Calculated properties

| Compound | Symmetry | Functional | Refractive index at 589 nm normal to the bc plane | Refractive index for 589 nm light polarised parallel to the b-axis | Refractive index for 589 nm light polarised parallel to the c-axis |
|---|---|---|---|---|---|
| monoclinic F8In2MoRb | C2/m | r²SCAN+U shifted to the HSE06 gap | 1.64 | 1.64 | 2.11 |